DFT results

crystal, space group, functional, average electron effective mass [m_e]
Ag2SeCl, P21/c, r2SCAN, 0.88
Nd2CuScS5, "Cmc2_1, no. 36", r2SCAN, 1.50
Ti2FePdBi2, "I-42d, no. 122", r2SCAN, 2.10
Na5I4Br, "I4/mmm, no. 139", r2SCAN+rVV10, 0.31
Na2CuZnF6, P21/c, r2SCAN, 9.10
layered perovskite BaLa4Ti4O15, -, r2SCAN, 2.90
Ca2AgSbSe4, "P2/m, no. 10", r2SCAN+rVV10, 0.29
PON, P32, r2SCAN, 1.70
anhydrite III (calcium sulphate), "P6_422, no. 181", r2SCAN, 0.66
Cu2Br13, P-1, r2SCAN+rVV10, 9.40
AlNb3(AsO4)6, "R3, no. 146", r2SCAN, 7.20
Mn(SCN)2·4H2O, "P2_1/c, no. 14", r2SCAN+rVV10, 6.80
CsC2N5, "C2/c, no. 15", r2SCAN, 5.30
Cs3SiTe3, "C2/m, no. 12", r2SCAN+rVV10, 0.62
Sr2BiSbO6, "C2/m, no. 12", r2SCAN, 0.45
AgTiVO5, "C2/c, no. 15", r2SCAN, 1.10
FrICl6, "R-3m, no. 166", r2SCAN+rVV10, 1.20
orthorhombic YMO, -, r2SCAN+U, 1.50
Na2Y3AgSe6, "C2/m, no. 12", r2SCAN+rVV10, 0.60
Zn2AuGaTe4, "I-42m, no. 121", r2SCAN+rVV10, 0.08
C16H16, P-4n2, r2SCAN+rVV10, 1.30
Tl2BaNbBr8, "P2/m, no. 10", r2SCAN+rVV10, 2.60
Zr3Ni4Sb2As2, "I-42m, no. 121", r2SCAN, 0.55
Fe4Te3Se, "P1, no. 1", r2SCAN+rVV10, 4.00